Computed values

| crystal | space group | system | method | result |
|---|---|---|---|---|
| In<sub>4</sub>AlP<sub>3</sub>Sb<sub>2</sub> | No. 44 | at 4 GPa | PBEsol | minimum optical phonon frequency ω<sub>min</sub> at the Γ point (imaginary modes negative) 18.89 cm-1 |
| Cu<sub>2</sub>HgPbS<sub>4</sub> | No. 121 | at 1 GPa | HSE06 | minimum optical phonon frequency ω<sub>min</sub> at the Γ point (imaginary modes negative) 45.82 cm-1 |
| LiTiPdAl | No. 216 | - | PBEsol | minimum optical phonon frequency ω<sub>min</sub> at the Γ point (imaginary modes negative) 213.6 cm-1; average high-frequency dielectric constant 23.75; long-wavelength index of refraction (isotropic average) 4.873; optical birefringence (extraordinary minus ordinary) 0.000 |
| LuTaN<sub>2</sub>O | No. 46 | - | PBEsol | minimum optical phonon frequency ω<sub>min</sub> at the Γ point (imaginary modes negative) 68.38 cm-1; average high-frequency dielectric constant 10.12; long-wavelength index of refraction (isotropic average) 3.180 |